According to PBE, WGeSi (I4mm, No. 107) has a unit-cell parameter a of 3.287 Å, a unit-cell parameter c of 8.083 Å, a density of 10.82 g/cm^3, an average nearest-neighbor distance of 2.648 Å and a shortest nearest-neighbor distance of 2.646 Å.

According to PBE, Sn substituting for Si (9-fold site) in TiPdSi2 (P21/m) (25% Sn) has a unit-cell parameter a of 4.963 Å, a unit cell dimension b of 3.693 Å, a unit-cell parameter c of 7.297 Å, an average nearest-neighbor distance at the 9-coordinate dopant site of 2.904 Å and a relative change in mean atomic volume of 8.122 %.

According to PBEsol, In2Ga4PAs5 (Pmm2) has a unit-cell parameter a of 4.075 Å, a unit cell dimension b of 12.21 Å and a unit-cell parameter c of 5.768 Å.

At the PBEsol level, Ga substituting for Au (site 1 of 3) in AuCuSn2 (R3) (1 in 6) shows a unit-cell parameter a of 7.408 Å, a unit-cell parameter c of 15.54 Å, an average nearest-neighbor distance at the 8-coordinate dopant site of 2.775 Å and a relative change in mean atomic volume of 0.297 %.

At the PBE level, Pb2ZrTiO6 (Pmm2, No. 25) shows a unit-cell parameter a of 4.034 Å, a unit cell dimension b of 7.987 Å, a density of 7.520 g/cm^3, an average nearest-neighbor distance of 2.044 Å and an average bond length from Pb to its 8 closest atoms of 2.719 Å.

At the r2SCAN level, the point defect Li_Ag (next to 4 Ag and 8 In) in Ag3In2Sn (P4/mmm, No. 123) (8.33% Li-doped) shows a unit-cell parameter a of 3.085 Å, a unit-cell parameter c of 13.10 Å, an average nearest-neighbor distance at the 12-coordinate dopant site of 3.060 Å and a relative change in mean atomic volume of -0.495 %.

According to r²SCAN+D3(BJ), 1T-NbSe2 has a unit-cell parameter a of 3.481 Å and a unit-cell parameter c of 6.237 Å. Experiment gives it a = 3.53, c = 6.29 Å (CdI2 type, listed with 1050 C).

According to PBEsol, YScN2 (P4/mmm, No. 123) has a unit-cell parameter a of 3.315 Å, a unit-cell parameter c of 4.674 Å, a density of 5.232 g/cm^3, an average nearest-neighbor distance of 2.337 Å and a shortest nearest-neighbor distance of 2.337 Å.

According to PBEsol, Ni4SiGe3 (P21/m, No. 11) (remark: doubtful: the k-mesh, or the interpolation on it, may be too coarse) has a unit-cell parameter a of 5.219 Å and a unit cell dimension b of 3.445 Å.

According to r²SCAN+D3(BJ), the point defect P_S (site 1 of 7) in W2Mo2S7Te (P3m1, No. 156) (1 out of 21) has a unit-cell parameter a of 3.219 Å, a unit-cell parameter c of 24.91 Å, an average nearest-neighbor distance at the 3-coordinate dopant site of 2.411 Å and a relative change in mean atomic volume of -0.561 %.

According to PBEsol, the point defect Ge_Ga (site 4 of 4) in a sheet of Ga4Se3S (1 out of 16) has a unit-cell parameter a of 3.728 Å, a unit cell dimension b of 6.459 Å, a thickness t measured between outermost atomic centres of 4.871 Å, an average nearest-neighbor distance at the 4-coordinate dopant site of 2.523 Å and an areal strain based on area per atom of 0.879 %.

At the PBE level, PdNi (Pmmn) shows a unit-cell parameter a of 2.701 Å, a unit cell dimension b of 3.631 Å, a unit-cell parameter c of 5.427 Å, a density of 10.30 g/cm^3, an average nearest-neighbor distance of 2.551 Å and a shortest nearest-neighbor distance of 2.551 Å.